[r2SCAN+rVV10] bare β-Si3N4 (0001) surface, surface Si atom (bonded to 3 N, and to O of the adsorbate; 0.3 Å below the adsorbate-free surface's top heavy atom) beside intact adsorbed Ti(OiPr)4, at a coverage of 0.67/nm² (remark: the surface is metastable, as it has a lower form): shortest Si–N bond length = 1.70 Å, max. Si-N bond distance = 1.77 Å, length of the Si-O bond to the adsorbed species = 1.68 Å